Within DFT-r2SCAN, the MgLa2SiO6 (11-26) surface (No. 148) is found to have a surface energy per unit area of 1.4 J m-2.